| formula | symmetry | system | method | remark | result | lab value |
|---|---|---|---|---|---|---|
| Na2CoSnO4 | P2/m | - | HSE06 | - | net magnetic moment μ 0.4 Bohr magnetons per atom | - |
| cubic ReO3 | Pm-3m | - | PBEsol | - | lattice parameter along the a axis 3.746 angstrom; crystallographic density Dx 7.398 g/cc; mean nearest-neighbour distance 1.873 angstrom; shortest center-to-vertex distance in the Re coordination polyhedron 1.873 angstrom; first-shell Re bond distance (max.) 1.873 angstrom | a = 3.751 Å (ReO3 type), density 7.4 g/cm³ |
| TiRu2P2 | I4/mmm | - | PET-MAD-S 1.6 (machine-learned potential) | - | min. optical phonon freq. at Γ (imag. as negative) 100.7 cm^-1 | - |
| Ti2Ni3 | C2/m | - | r2SCAN | without LO-TO splitting | top zone-centre optical mode 305 cm^-1 | - |
| Mg3Pd2Ag3 | P-62m | - | PBEsol | - | N(E) within ~0.2 eV of EF 0.326 states/eV per atom; Hill-averaged shear modulus GH 33.41 GPa; Young's modulus (Voigt–Reuss–Hill average) 89.37 GPa; elastic stiffness c11 146.0 GPa; elastic stiffness c12 83.85 GPa; elastic stiffness c13 62.30 GPa | - |
| Sr2CrNbO6 | C2/m | - | r2SCAN | not the ground state | min. optical phonon freq. at Γ (imag. as negative) 31.82 cm^-1 | - |
| Hg2InAlI4 | P1 | biaxial ε∥ = +1.5%, (001) plane | HSE06 | - | calculated band gap Eg 2.6 eV | - |
| Cd2HgZnSe3S | Pmm2 | biaxial ε∥ = +2.4%, (001) plane | Stillinger-Weber (force field) | - | mean atomic volume 26 Å³ per atom | - |
| CoPdGe4 | R-3m | -2% biaxial strain in the (0001) plane | PET-OMat-S (machine-learned potential) | - | E_strained − E_unstrained 6.948 meV/atom; average in-plane normal stress (+ tensile, − compressive) -3.257 GPa | - |
| MgCN2 | R-3m | at 16 GPa | r2SCAN | - | calculated minimum vertical band gap 5.247 eV | - |
| MnAs4 | P-1 | - | r2SCAN | - | mean atomic volume 18 Å³ per atom | - |
| ScGaAlN3 | I4mm | - | PBEsol | - | reciprocal of the direction-averaged inverse hole effective mass 0.318 m_0; Hill-averaged shear modulus GH 156.8 GPa; Young's modulus (Voigt–Reuss–Hill average) 381.3 GPa; elastic stiffness c11 447.6 GPa; elastic stiffness c12 51.54 GPa | - |